First-principles data

Within r2SCAN, Pb3Ge2Sn (I-4m2) (-2.25% biaxial strain in the (001) plane) is found to have a DOS within ~0.2 eV of E$_{F}$ of 0.244 states/eV per atom, an E(ε) − E(0) of 5.748 meV/atom and a direction-averaged in-plane stress σ$_{ip}$ (positive for tension) of -1.062 GPa. BaCF (C2/m, monoclinic) ([100], [010] shear strain component = +1.5%) was studied in mBJ (remark: doubtful), where its conduction-band effective mass equals 1.13 m0.